Calculated properties

| Compound | Case | Theory | Remark | Result |
|---|---|---|---|---|
| thermal ALD of Mo on Mo(110) from Mo(C6H6)2, then O2, then CH3OH | doses: 10 Pa for 2 s then 100 Pa for 10 s then 100 Pa for 10 s, with 5 s purges | a mean-field microkinetic model on optB88-vdW//rev-vdW-DF2 (worse than guessing on published processes) | this model missed its lab check; the model has no sink for the precursor's carbon, so any that stays limits growth; saturation is unsure, as dense layers rebuild the surface; unlimited, CVD-like growth from an endless supply of gas, with solid C favoured | net Mo deposition per ALD cycle at 200 °C 6600 atoms/nm²; net Mo deposition per ALD cycle at 300 °C 150 atoms/nm² |
| thermal ALD of Mo3Si on Si-terminated Mo3Si(110) from MoBr4, then Si2Cl6, then H2 | doses: 10 Pa for 2 s then 100 Pa for 10 s then 100 Pa for 10 s, with 5 s purges | a mean-field microkinetic model on RPBE//rev-vdW-DF2 (worse than guessing on published processes) | this model missed its lab check; growth from the precursor alone may be false; no growth of Mo3Si; that may be false, as this functional puts deposition too far uphill | net Mo deposition per ALD cycle at 100 °C 0.00 atoms/nm²; net Si deposition per ALD cycle at 100 °C 0.00 atoms/nm² |
| thermal ALD of MoSi2 on Si-terminated hexagonal MoSi2(10-11) from MoCl4, then SiCl4, then H2 | doses: 10 Pa for 2 s then 100 Pa for 10 s then 100 Pa for 10 s, with 5 s purges | a mean-field microkinetic model on RPBE//rev-vdW-DF2 (worse than guessing on published processes) | this model missed its lab check; some by-products' volatility is assumed; saturation is unsure, as dense layers rebuild the surface; self-limited growth, off the film's composition | net Mo deposition per ALD cycle at 400 °C 0.54 atoms/nm²; net Si deposition per ALD cycle at 400 °C 0.00 atoms/nm² |